compound & symmetry & case & method & remark & result \\
\hline
monoclinic Cd1 Cu2 Se1 Sn1 Te3 & Cm, monoclinic & - & r2SCAN+rVV10 & - & mean on site force constant (Cu) 64 N/m; mean on site force constant (Cd) 78 N/m; mean on site force constant (Sn) 149 N/m; mean on site force constant (Te) 119 N/m; mean on site force constant (Se) 118 N/m \\
monoclinic B1 F5 Ni1 & C2/c, monoclinic & - & r2SCAN+U & - & volume 11.6 Å³ per atom \\
Ti4GeSi7 & P-1 & - & PBEsol & - & resistivity rise at 300 K 0.43 % per K; resistivity at 77 K 1.3 μΩ cm; resistivity of 8nm wire along best of three axes at 300 K 36 μΩ cm; current weighted mean free path at 300 K 13 nm; Drude lifetime at 300 K 27 fs; electronic thermal conductivity by Wiedemann Franz at 300 K 39 W/(m K) \\
cubic Ca4 O19 Ta6 & I23, cubic & - & r²SCAN & - & elastic constant (C11) 208 GPa; elastic constant (C12) 50.2 GPa; elastic constant (C44) 15.6 GPa \\
rhombohedral B6 Cd1 O18 Sn1 Sr6 & R-3, rhombohedral & electron carriers & HSE06 + spin-orbit coupling & - & Seebeck coefficient at 300 K (doping 1e+18 per cm³) -420 μV/K; Seebeck coefficient at 300 K (doping 1e+19 per cm³) -228 μV/K; Seebeck coefficient at 300 K (doping 1e+20 per cm³) -77 μV/K \\
monoclinic Ge1 Se4 Sn1 Sr2 & P2/m, monoclinic & - & r2SCAN+rVV10 & has imaginary modes & most imaginary phonon frequency -73 cm-1; highest phonon frequency 200 cm-1; highest longitudinal phonon frequency at gamma 200 cm-1 \\
manganotapiolite (MnTa₂O₆) & - & at 300 K & r2SCAN+U & - & lattice thermal conductivity 6.4 W/(m K); isotopically pure lattice thermal conductivity 6.4 W/(m K); lattice thermal conductivity in 100 nm grains 4.6 W/(m K); lattice thermal diffusivity 2.4 mm²/s; isochoric heat capacity 2.69 MJ/(m³ K); heat capacity weighted anharmonic linewidth percent of frequency 3.1 \\
tetragonal Ba5 O1 S4 & I4, tetragonal & - & r2SCAN and r2SCAN+rVV10 & signs depend on the cell's orientation & ions' part of the Pockels coefficient (r51) 3.62 pm/V; ions' part of the Pockels coefficient (r33) -0.72 pm/V; ions' part of the Pockels coefficient (r13) 0.73 pm/V; ions' part of the Pockels coefficient (r41) -0.11 pm/V \\
FeCo3 & P4/mmm & - & PBEsol & - & electron phonon coupling lambda (carriers by spin, minority) 0.76; transport electron phonon coupling (carriers by spin, minority) 0.92 \\
orthorhombic Cd2 Mg1 S1 Se2 & Cmc2₁, orthorhombic & valence-band holes & r2SCAN + spin-orbit coupling & - & Seebeck coefficient at 900 K (doping 1e+18 per cm³) 723 μV/K; Seebeck coefficient at 900 K (doping 1e+19 per cm³) 525 μV/K; Seebeck coefficient at 900 K (doping 1e+20 per cm³) 330 μV/K; Seebeck coefficient at 900 K (doping 1e+21 per cm³) 156 μV/K \\
tetragonal Bi1 Cr1 O6 Ti1 & P4₂nm, tetragonal & - & r2SCAN+U and HSE06 & - & electronic permittivity 5.86; ionic permittivity 18.7; refractive index 2.42; birefringence 0.237; reflectance below the gap 0.172; electronic polarisability 15.1 Å³ per formula unit \\
triclinic Mg1 O10 V5 & P1, triclinic & - & r2SCAN+U and HSE06 & - & static dielectric constant 17.5 \\
tetragonal ordered InAs₀.₅P₀.₅ & P-4m2, tetragonal & valence-band holes & HSE06 + spin-orbit coupling & - & Seebeck coefficient at 600 K (doping 1e+18 per cm³) 570 μV/K; Seebeck coefficient at 600 K (doping 1e+19 per cm³) 374 μV/K; Seebeck coefficient at 600 K (doping 1e+20 per cm³) 196 μV/K; Seebeck coefficient at 600 K (doping 1e+21 per cm³) 79 μV/K \\
rhombohedral Ga1 S1 & R3m, rhombohedral & - & r2SCAN and r2SCAN+rVV10 & signs depend on the cell's orientation & electrons' part of the Pockels coefficient (r22) -1.90 pm/V; electrons' part of the Pockels coefficient (r33) 0.27 pm/V; electrons' part of the Pockels coefficient (r51) 0.10 pm/V; electrons' part of the Pockels coefficient (r13) 0.07 pm/V \\
tetragonal Co1 Mg14 O16 Zn1 & P4/mmm, tetragonal & - & r2SCAN+U & - & mean phonon frequency (Mg) 348 cm-1; mean phonon frequency (Zn) 186 cm-1; mean phonon frequency (Co) 225 cm-1; mean phonon frequency (O) 442 cm-1 \\
orthorhombic Cl3 Mn1 Tl1 & Pnma, orthorhombic & at 300 K & r2SCAN+U+rVV10 & - & frequency below which heat is carried in 100 nm grains (50%) 29 cm-1; frequency below which heat is carried in 100 nm grains (90%) 159 cm-1 \\
monoclinic ordered ZrSe₀.₅S₁.₅ & C2/m, monoclinic & - & r2SCAN+rVV10 and r2SCAN & - & mean longitudinal polar phonon 35 meV \\
orthorhombic Ca3 Ga1 P3 & Cmce, orthorhombic & at 600 K & r²SCAN & - & cubic forces at classical thermal displacements percent of harmonic 27; four phonon percent of heat carrying phonons scattering 11; tunnelling percent of conductivity 27 \\
hexagonal Mo1 N2 Zn1 & P6₃/mmc, hexagonal & - & r²SCAN & - & rms displacement along one axis at 0 K (Zn) 0.043 Å; rms displacement along one axis at 0 K (Mo) 0.027 Å; rms displacement along one axis at 0 K (N) 0.050 Å \\
MgAlON & Pca21 & - & r²SCAN & - & isochoric specific heat at 298 K 0.812 J/(g K) \\
orthorhombic ordered Sn₀.₇₅Ge₀.₂₅O₂ & Immm, orthorhombic & - & r2SCAN + spin-orbit coupling & - & undoped conductivity over relaxation time (a, 900 K) 9.5e-05 ×10¹⁸ per Ω m s; undoped conductivity over relaxation time (b, 900 K) 8.5e-05 ×10¹⁸ per Ω m s; undoped conductivity over relaxation time (c, 900 K) 8e-05 ×10¹⁸ per Ω m s \\
RuBr3 & P63/mcm & - & r2SCAN+rVV10 & - & vibrational free energy (50 K) 26 meV/atom; vibrational free energy (100 K) 20 meV/atom; vibrational free energy (200 K) -3 meV/atom; vibrational free energy (298 K) -38 meV/atom; vibrational free energy (600 K) -188 meV/atom; vibrational free energy (1000 K) -447 meV/atom \\
Cu3NbTe3Se & R3m & - & r2SCAN+rVV10 and r2SCAN & - & largest shear thickness coupling k2 0.6 %; largest clamped film e31f 0.15 C/m²; largest harvesting figure 0.27 GPa \\
tetragonal C4 Ca1 O4 & I4₁/amd, tetragonal & electron carriers & r2SCAN + spin-orbit coupling & - & highest power factor over relaxation time (300 K) 13 ×10¹⁰ W/(m K² s); highest power factor over relaxation time (600 K) 24 ×10¹⁰ W/(m K² s); highest power factor over relaxation time (900 K) 26 ×10¹⁰ W/(m K² s) \\